| compound | space group | case | theory | remark | ionization potential (IP) [eV] |
|---|---|---|---|---|---|
| magnesium cadmium zinc oxide MgCdZn$_{4}$O$_{6}$ | C2/m | (100) face, 19.5 Å thick layer | WC | - | 5.44 |
| indium lead fluoride In$_{2}$PbF$_{4}$ | I4/mmm | atomically thin sheet, 4-layer stack | DFT-HSE06 | - | 4.76 |
| NaVF4 | P21/c | (001) surface, 7.3 Å film | DFT-r2SCAN | - | 4.75 |
| strontium lead telluride SrPb$_{2}$Te$_{3}$ | P$\bar{3}$m1 | (11$\bar{2}$0) face, 4.6 Å thick layer | sX-LDA | - | 5.28 |
| SnZnSSe | R3m | atomically thin sheet, 2-layer stack | DFT (LDA) | doubtful | 5.47 |
| AgF$_{2}$H | R$\bar{3}$m | (11$\bar{2}$0) face, 7.4 Å thick layer | DFT-PBEsol | - | 6.01 |
| InSiTe$_{3}$ | C2/m | atomically thin sheet, 2-layer stack | HSE06+D3 | - | 5.65 |
| BaYNO | Pca21 | (010) surface, 8.4 Å film | DFT-PBEsol | - | 2.22 |
| ZrO$_{2}$ (zirconia) | - | (001)-cut slab, thickness ~8 Å, Se replacing the outermost O atoms | WC | - | 5.91 |
| hexagonal RbK₂Bi(112̄0) surface | P6̄m2 | 15.4 Å film | HISS+SOC | doubtful: the k-mesh, or the interpolation on it, may be too coarse | 2.67 |
| calcium ruthenium hydride Ca$_{2}$RuH$_{6}$ | Fm$\bar{3}$m | (111) face, 4.1 Å thick layer | DFT (LDA) | - | 3.85 |
| ordered AlP$_{0.6}$As$_{0.4}$ | C2 | (100) face, 13.2 Å thick layer | DFT-PBEsol | - | 5.06 |